DFT results

otherwise H-saturated Si(001)(2×1), reaction Si3H8(g) → SiH(SiH3)2* + H* (dissociative adsorption) at neighbouring atoms of two dimers in one row (bare Si and bare Si), 2.36 nm² simulation cell | HSE06-D3(BJ)//r2SCAN+rVV10 (remark: r2SCAN+rVV10 missed its lab check on barriers; the saddle may be that of another motion) | activation barrier relative to the adsorbed state: 0.10 eV | transition-state energy relative to the separated reactants: -0.64 eV | reverse activation energy: 2.39 eV | overall activation energy, largest rise from any state to a later one: 0.10 eV